Calculated properties

## Co2CuAl4 (C2/m)
r2SCAN meta-GGA results
net moment: 0.3 μB/atom

## Gd₃SnO (No. 221)
DFT-LDA results
net moment: 4.2 μB/atom

## Na3CrH6 (C2/m), -1.5% biaxial strain in the (001) plane
mBJ results
net moment: 0.3 μB/atom

## HfFe₂In (No. 123)
MS0 results
net moment: 0.9 μB/atom

## K₃LuMn₂O₇ (No. 194)
PBE+U results
net moment: 0.5 μB/atom

## PdNi₆ (No. 166)
r2SCAN-L results
net moment: 0.6 μB/atom

## PdNi₅ (No. 12)
r2SCAN meta-GGA results
net moment: 0.7 μB/atom

## ZrFeCo₄ (No. 216)
GAM results
net moment: 1.5 μB/atom

## BaCo₂Cl₆ (No. 162)
r2SCAN meta-GGA results
net moment: 0.7 μB/atom

## SrFeVF7 (C2)
PBE+U results
net moment: 0.0 μB/atom

## CrSeS (P3m1)
r2SCAN+rVV10 results
net moment: 0.7 μB/atom

## V₂MoO₆ (No. 162), using the Nb₂MoO₆ cell parameters
WC results
net moment: 0.4 μB/atom

## Ru3Ge (Fm-3m)
SCAN+rVV10 results
net moment: 0.7 μB/atom

## U2N2Te (I4/mmm), +1.8% shear strain between [100] and [001]
BEEF-vdW results
net moment: 0.8 μB/atom

## MnFeGe (No. 59)
DFT-LDA results
net moment: 1.6 μB/atom

## ThMn₂Si₂ (No. 139), magnetic moments in a 120° spiral
r2SCAN meta-GGA results
net moment: 0.0 μB/atom

## Ta₂W₆NbCo (No. 38)
r2SCAN+rVV10 results
net moment: 0.2 μB/atom

## CrPd₉Ag₂ (No. 123), ferromagnetic configuration
DFT (PBEsol) results
remark: doubtful
net moment: 0.2 μB/atom

## Rh₂Co₃ (No. 69), at 10 gigapascals
DFT (PBEsol) results
net moment: 1.1 μB/atom

## V₂TiReS₈ (No. 25)
HSE06+D3(BJ) results
net moment: 0.1 μB/atom

## HfVS₄ (No. 12), using the HfSnS₄ cell parameters
r2SCAN+D3(BJ) results
net moment: 0.2 μB/atom

## Mn2CuAu3 (Cmmm), +1.2% shear strain between [001] and [100]
DFT (PBEsol) results
net moment: 0.0 μB/atom

## BaMn₂In₂ (No. 139)
vdW-DF-cx results
net moment: 0.0 μB/atom

## MnPt7 (I4/mmm), +1.5% uniaxial strain along [110]
AM05 results
net moment: 0.5 μB/atom

## Li₂MnGeSe₄ (No. 121), up-up-down magnetic order
HSE06 hybrid DFT results
net moment: 0.2 μB/atom

## FrKMnF5 (Pmmm), +3.6% shear strain between [001] and [100]
HSE06 hybrid DFT results
net moment: 0.0 μB/atom

## V₃S₅Se (No. 156)
rev-vdW-DF2 results
net moment: 0.2 μB/atom

## MnS₆F₂ (No. 12), (010)-plane biaxial strain: -2.4%
rev-vdW-DF2 results
net moment: 0.6 μB/atom

## Ba₂CoZnO₂S₂ (No. 156), (0001)-plane biaxial strain: +2.4%
r2SCAN meta-GGA results
net moment: 0.4 μB/atom

## La₂NiAlO₆ (No. 148), AFM, alternating (10-10) planes
HSE06 hybrid DFT results
net moment: 0.0 μB/atom

## Ba₂MnTeO₆ (No. 123)
DFT (PBEsol) results
net moment: 0.4 μB/atom

## SmScSi (No. 139), using the LuScSi cell parameters
PBEsol+SOC results
net moment: 2.0 μB/atom